Calculated properties

Formula & Symmetry & System & Theory & Remark & Result \\
\hline
zincblende zinc telluride & - & Gd dopant on a Zn site & r2SCAN+rVV10 with HSE06 band edges + a polaron self-interaction correction & a charge may not be stable; such peaks were too low in GaN; this method missed its lab check on levels & emission peak if radiative (hole capture at charge 0) 1.46 eV \\
ordered PbZr0.5Ti0.5O3 & R3m & Er dopant on a Pb site, on the 3a site with 9 O neighbours at a mean 2.77 Å & r2SCAN with HSE06 band edges + a polaron self-interaction correction & such peaks were too low in GaN; this method missed its lab check on levels & emission peak if radiative (hole capture at charge 0) 2.57 eV \\
Al7BN8 & Cm & K in an interstitial position, an ordered alloy & r2SCAN with HSE06 band edges & a lower state may be missing; the guest may have taken a host atom's site; the carriers may be the host's own; such peaks were too low in GaN & emission peak if radiative (hole capture at charge 0) 2.12 eV \\
ordered Mg0.25Zn0.75Se & P-43m & W in an interstitial position, an ordered alloy & r2SCAN with HSE06 band edges & a lower state may be missing; such peaks were too low in GaN & emission peak if radiative (hole capture at charge +1) 1.26 eV \\
ordered In0.25Al0.75As & P-43m & Pd dopant on an In site, an ordered alloy & r2SCAN with HSE06 band edges & such peaks were too low in GaN & emission peak if radiative (electron capture at charge 0) 1.03 eV \\
zircon (ZrSiO4) & - & Re dopant on a Si site & r2SCAN with HSE06 band edges & such peaks were too low in GaN & emission peak if radiative (hole capture at charge 0) 2.73 eV \\
ordered Mg0.5Zn0.5O & Pmc21 & Ru dopant on a Mg site, an ordered alloy & r2SCAN with HSE06 band edges & such peaks were too low in GaN & emission peak if radiative (hole capture at charge 0) 1.94 eV \\